Calculated properties

Compound  Space group  System  Functional  Remark  Substitution energy E_sub [eV]
Ni5GeSi  P4/mmm  Al substituting for Ge, 1 in 4  PBEsol  -  -0.41
Ba2CuO7Si2  P-42_1m  substitutional Sb impurity at the Si site, 1 out of 8  r²SCAN+D3(BJ)  -  6.23
Ge3Sn2  C2/m  substitutional In impurity at the Ge site (site 2 of 3), 1 out of 18  LDA  doubtful: it includes the strain energy of another functional's geometry  0.16
GaGeLa  P3m1  substitutional Cu impurity at the Ga site, 1 out of 8  PET-MAD-S 1.6 (machine-learned potential)  -  0.08
AlCu6Mg  P-6m2  substitutional Hg impurity at the Al site, 1 out of 6  r²SCAN+SOC  doubtful: it includes the strain energy of another functional's geometry  1.18
AlCuHfRh  F-43m  substitutional Sc impurity at the Hf site, 1 out of 8  PBEsol  -  -0.24
Zr3Ga5  Cmcm  Ti substituting for Zr (9-fold site), 1 in 12  PET-MAD-S 1.6 (machine-learned potential)  -  0.54
MoTe6W2  P-6m2  substitutional Bi impurity at the Mo site, 1 out of 4  r²SCAN+rVV10  -  3.80
C2GaZr4  Cmcm  substitutional Hf impurity at the Zr site (4-fold site), 1 out of 24  PET-OMAD-S (machine-learned potential)  -  0.08
Cu2Pd3W  P4/mmm  substitutional Co impurity at the Cu site, 1 out of 8  SevenNet-l3i5 (machine-learned potential)  -  0.54
Al5Mo2Ru  P4/mmm  substitutional Pd impurity at the Ru site, 1 out of 4  HSE06  doubtful: it includes the strain energy of another functional's geometry  -1.16
MnSb3Zr5  P6_3/mcm  substitutional Nb impurity at the Zr site (8-fold site), 1 out of 20  PBEsol  -  0.85
Hg3S2Se2Zn  Cmm2  substitutional Au impurity at the Zn site, 1 out of 4  r2SCAN  -  2.39
CsK2O8P2Sc  P-3m1  substitutional Ca impurity at the K site, 1 out of 4  PET-OMat-S (machine-learned potential)  -  0.13
Au2NiSc3  P4/mmm  substitutional Pt impurity at the Au site, 1 out of 8  PET-OMAD-S (machine-learned potential)  -  -0.75
L12 Fe3Pt  -  substitutional Ti impurity at the Fe site, 1 out of 24  MACE-MPA-0 (machine-learned potential)  -  -1.41